Sc$_{2}$CH$_{2}$ (P$\bar{3}$m1), biaxial ε$_{∥}$ = +0.5%, (0001) plane
functional: LDA (VWN)
theoretical electronic band gap: 0.0 eV

Rb$_{2}$VCl$_{3}$F (Immm)
functional: r2SCAN+D3(BJ)
remark: not the ground state; doubtful
electron effective mass: 0.99 m_e

BaHg (Pm$\bar{3}$m)
functional: DFT-PBEsol
average DOS within approximately ±0.2 eV of the Fermi level: 0.682 states/eV per atom
⟨v$_{F}$⟩: 6.854 10⁵ m/s
Voigt–Reuss–Hill shear modulus: 16.92 GPa
aggregate Young's modulus Y (VRH): 42.58 GPa
elastic tensor component C$_{11}$: 47.99 GPa
elastic tensor component C$_{12}$: 20.07 GPa

B20 PtAl (P213), +1.6% biaxial strain in the (111) plane
functional: CHGNet 0.3.0 (machine-learned potential)
cell volume per atom: 15 Å³ per atom

KAgRbIrH$_{6}$ (F$\bar{4}$3m)
functional: r2SCAN+SOC
E$_{form}$: -0.1 eV/atom

MgLa2GeO6 (R-3), +3% uniaxial strain along [11-20]
functional: DFT-HSE06
theoretical direct band gap: 6.040 eV
strain energy: 7.756 meV/atom
uniaxial normal stress (compression negative): 7.054 GPa

MgCd$_{3}$STe$_{3}$ (Pm)
functional: PET-MAD-S 1.6+D3(BJ) (machine-learned potential)
elastic Debye temperature θ$_{D}$: 173.6 K

ZnAlPSe (R3m)
functional: LMBJ
harmonic average of the effective mass of holes over crystal directions: 0.410 m_e

FeCo$_{4}$Mn (P3m1)
functional: SevenNet-l3i5 (machine-learned potential)
Voigt–Reuss–Hill shear modulus: 101.5 GPa
aggregate Young's modulus Y (VRH): 248.8 GPa
elastic tensor component C$_{11}$: 302.3 GPa
elastic tensor component C$_{12}$: 101.8 GPa
elastic tensor component C$_{13}$: 70.14 GPa
elastic tensor component C$_{33}$: 274.7 GPa

MoNbV4 (F-43m)
functional: rev-vdW-DF2
remark: doubtful: the average over energy may be far from the value at the Fermi level itself, and can even change the other way
average DOS within approximately ±0.2 eV of the Fermi level: 0.676 states/eV per atom

HgCaBr2 (R-3m, No. 166), constrained to the CaHgI2 lattice
functional: DFT-PBEsol
one-third of the trace of the high-frequency dielectric tensor: 3.110
mean long-wavelength refractive index: 1.763
optical birefringence (extraordinary minus ordinary): -0.076

Zr2CN4 (P-3m1)
functional: DFT-PBEsol
E$_{form}$: -1.2 eV/atom

CaYSn$_{2}$ (P4/mmm)
functional: DFT-PBEsol
average DOS within approximately ±0.2 eV of the Fermi level: 0.647 states/eV per atom
⟨v$_{F}$⟩: 6.037 10⁵ m/s
Voigt–Reuss–Hill shear modulus: 26.70 GPa
aggregate Young's modulus Y (VRH): 68.76 GPa
elastic tensor component C$_{11}$: 76.53 GPa
elastic tensor component C$_{12}$: 34.79 GPa

Ti$_{2}$PtAg (P4/mmm)
functional: MS-PBEl
average DOS within approximately ±0.2 eV of the Fermi level: 1.202 states/eV per atom
⟨v$_{F}$⟩: 3.669 10⁵ m/s

Cs$_{2}$Mg$_{2}$Au$_{2}$Se$_{3}$S (Cm)
functional: DFT (LDA)
remark: doubtful: it includes the strain energy of another functional's geometry
ΔE$_{mix}$ vs. Cmme CsMgAuS$_{2}$ and Cmme CsMgAuSe$_{2}$: 1.467 meV/atom

HgCd$_{3}$STe$_{3}$ (P3m1)
functional: MACE-MPA-0 (machine-learned potential)
remark: without LO-TO splitting
highest Γ-point phonon frequency: 237 1/cm